At the HSE06//r²SCAN+rVV10 level, H/Si(111), coverage 15.6 H nm⁻², adsorbed on the clean 2×2 adatom/rest-atom reconstruction (1.53 nm² supercell) (remark: a rebuilt layer, which a real surface needn't reach; r2SCAN+rVV10 missed its lab check on level shifts) shows a slab VBM vs. vacuum of -5.24 eV and a LUMO level of the slab relative to vacuum of -3.51 eV. According to r²SCAN+rVV10, the etch step (*O)SiF3 + PF5(g) → *OPF4 + SiF4(g) (PF5 breaking the last Si-O back bond; once the site has reacted with 2 HF) on amorphous SiO2 with 4.1 OH per nm² (at the Si that starts bonded to F at 1.56, F at 1.57, F at 1.57 and O at 1.60 Å, whose 1.60 Å bond breaks, 1.45 nm² cell) (remark: one patch of a glass that a learned potential made; one site of one small amorphous model; the surface is metastable, as it has a lower form) has a highest occupied energy level of the slab relative to vacuum after the reaction step and removal of any gaseous product of -7.93 eV, an E_LUMO of the reacted slab (E_vac = 0, any gas product removed) of -1.58 eV and a shift in the out-of-plane dipole per cell relative to the pre-step surface (positive toward vacuum, after reaction and loss of any volatile product) of 0.13 e Å. At the HSE06//r²SCAN+rVV10 level, the (10-10) surface of wurtzite ZnO with 4.5 HF per nm² adsorbed on the bare surface (1.34 nm² supercell) (remark: a rebuilt layer, which a real surface needn't reach) shows a slab VBM vs. vacuum of -7.64 eV and a LUMO level of the slab relative to vacuum of -5.03 eV. At the HSE06//r²SCAN+rVV10 level, initially bare Ge(100), with buckled dimers (p(2×2)), after adsorbing 4.7 F per nm² (1.28 nm² cell) (remark: r2SCAN+rVV10 missed its lab check on level shifts) shows a slab VBM vs. vacuum of -6.93 eV and a LUMO level of the slab relative to vacuum of -5.71 eV. According to r²SCAN+rVV10, the etch step (*N)2SiF2 + H2S(g) → (*N)SiF2(SH) + *NH (H2S breaking the Si-N back bond; once the site has reacted with 1 HF; the site also has a dative bond to *NH2) on β-Si3N4(0001) with 6.0 NH2 and 6.0 NH per nm² (1.50 nm² cell) has a vacuum-referenced highest occupied eigenvalue of the slab prior to the step of -4.59 eV, a slab LUMO energy vs. vacuum before the reaction step of -0.72 eV and a difference in outward supercell dipole between the transition state and the starting surface (TS minus surface) of 0.08 e Å. According to r²SCAN+rVV10, a full inhibitor layer of (dimethylamino)trimethylsilane (bound by SiMe3(NMe2) + H* → SiC3H9* + C2H7N) on amorphous HfO2 surface with an OH density of 6.7 nm⁻² (1.19 nm² periodic slab, molecular surface concentration 2.5 nm⁻²) (remark: one patch of a glass that a learned potential made; sensitive to the site) has a HOMO level of the slab relative to vacuum of -5.53 eV and a slab CBM vs. vacuum of -1.16 eV. According to r²SCAN+rVV10, the etch step (*Br)2(*O)3AlBr → the surface without it + AlBr3(g) (AlBr3 leaving; once the site has reacted with 3 HBr) on pristine α-Al2O3(0001) (cell area 1.37 nm²) (remark: other bonds change too) has a highest occupied energy level of the slab relative to vacuum after the reaction step and removal of any gaseous product of -5.81 eV, an E_LUMO of the reacted slab (E_vac = 0, any gas product removed) of -1.65 eV and a shift in the out-of-plane dipole per cell relative to the pre-step surface (positive toward vacuum, after reaction and loss of any volatile product) of 0.62 e Å.